DFT results

| compound | space group | case | functional | remark | total energy with respect to the P$\bar{3}$m1 configuration with 17% unlike-atom pairs [meV/atom] |
|---|---|---|---|---|---|
| Hf$_3$S$_4$Se$_2$ | P$\bar{3}$m1, trigonal | P$\bar{3}$m1-ordered, unlike-pair fraction 33% | PBE+D3(BJ) | - | -3.513 |
| Sn$_3$S$_4$Se$_2$ | P$\bar{3}$m1, trigonal | P$\bar{3}$m1-ordered, unlike-pair fraction 33% | PBE+D3(BJ) | - | 2.513 |
| ordered GaTe$_{0.25}$Se$_{0.75}$ | P$\bar{3}$m1, trigonal | P$\bar{3}$m1-ordered, unlike-pair fraction 0% | HSE06 hybrid DFT | doubtful: it includes the strain energy of another functional's geometry | -0.205 |